First-principles data

Crystal	Symmetry	Theory	Electron effective mass [electron masses]
Bi2STe2	R3m	r²SCAN+rVV10	0.25